Calculations on Mo<sub>4</sub>SSe<sub>7</sub> in #156 (-1% biaxial strain in the (0001) plane) with PBE+D3(BJ) yield an orientationally averaged effective hole mass (harmonic average) of 1.208 m_0, a strain-induced change in total energy of 2.998 meV atom⁻¹ and a mean biaxial stress (tension positive) of -2.366 GPa. With SCAN, we obtain for Al<sub>3</sub>InN<sub>4</sub> in #221 (-3% uniaxial strain along [110], other dimensions held) (remark: doubtful) an orientationally averaged effective hole mass (harmonic average) of 0.411 m_0. With PBE, we obtain for LiAlZr2O6 in Pmm2 (remark: doubtful) an orientationally averaged effective hole mass (harmonic average) of 1.953 m_0. With PBEsol, we obtain for InGa<sub>2</sub>Al<sub>2</sub>N<sub>5</sub> in #160 (-1.5% uniaxial strain along [1-100]) an orientationally averaged effective hole mass (harmonic average) of 0.613 m_0, a strain-induced change in total energy of 2.114 meV atom⁻¹ and a uniaxial stress (+ tensile, − compressive) of -3.687 GPa. With PBE, we obtain for YInGa2N4 in Cm an orientationally averaged effective hole mass (harmonic average) of 0.593 m_0. Calculations on ZnO in P63mc with r2SCAN yield an orientationally averaged effective hole mass (harmonic average) of 0.535 m_0. As measured, ZnO (wurtzite, P63mc) has a hole mass of 0.6 m_e (298 K). Calculations on a sheet of InS (-0.5% biaxial strain in its plane) with LDA yield an orientationally averaged effective hole mass (harmonic average) of 0.555 m_0, a strain-induced change in total energy of 0.392 meV atom⁻¹ and a mean in-plane 2D stress (positive = tensile) of -0.203 N/m. Calculations on lanthanum aluminum oxide in #140 (+4.5% shear strain between [110] and [001]) with PW91 (remark: doubtful) yield an orientationally averaged effective hole mass (harmonic average) of 1.006 m_0. With r2SCAN, we obtain for TaVO<sub>5</sub> in #62 (-3.6% biaxial strain in the (001) plane, other dimensions held) (remark: doubtful) an orientationally averaged effective hole mass (harmonic average) of 1.791 m_0. With PBE, we obtain for KAgH<sub>2</sub>O<sub>2</sub> in #6 (remark: doubtful) an orientationally averaged effective hole mass (harmonic average) of 2.148 m_0. Calculations on In<sub>3</sub>GaS<sub>4</sub> in #156 (on the lattice of In3GaSe4) with PBEsol+D3 yield an orientationally averaged effective hole mass (harmonic average) of 0.444 m_0. With r2SCAN, we obtain for Cs<sub>4</sub>ZnPAs in #160 an orientationally averaged effective hole mass (harmonic average) of 1.276 m_0.